Compound & Space group & Functional & Remark & Magnetization M [μB/atom] \\
\hline
Mn$_{2}$Rh & Cmcm, orthorhombic & r2SCAN+rVV10 & - & 0.0 \\
BaDyFe$_{4}$O$_{7}$ & P1, triclinic & r2SCAN+U & 4f moments left out; the magnetic order is undecided & 0.1 \\
Ni$_{15}$PdAl$_{4}$ & P4/mmm, tetragonal & DFT-r2SCAN & - & 0.3 \\
LuRh3C & Pm-3m & r2SCAN+rVV10 & - & 0.0 \\
NdScSn & I4/mmm & DFT-r2SCAN & 4f moments left out & 0.3 \\